Relaxed structures from a DFT study of the aqueous cleavage of the Ge-N bond of Ge(OH)3-NH2 (a cluster model of the oxidised surface of a nitride of Ge) by HF2⁻; 3 further explicit waters

They can include metastable forms and fragments. Learned potentials proposed many of the starting structures.

An intermediate (2 F, 1 Ge, 12 H, 1 N and 6 O atoms, charge -1, singlet), relaxed in B3LYP-D4 in a continuum of water:
22
pbc="F F F"
O -0.819 2.169 1.986
Ge -0.193 0.814 0.958
O 0.987 1.229 -0.372
O 1.116 0.24 2.169
N -1.646 1.424 -0.407
F -0.809 -2.277 -2.579
F -2.339 -1.221 -1.244
O -0.943 -0.817 1.034
O 1.551 -1.169 -1.776
O 2.464 -1.835 0.844
H -1.556 -1.777 -1.949
H 1.893 1.202 -0.022
H 1.723 0.956 2.41
H -2.51 1.682 0.077
H -1.34 2.238 -0.947
H -1.883 0.663 -1.06
H -1.516 -1.008 0.257
H -0.347 2.193 2.833
H 1.277 -0.298 -1.417
H 0.716 -1.593 -2.071
H 2.024 -1.114 1.352
H 2.15 -1.7 -0.076
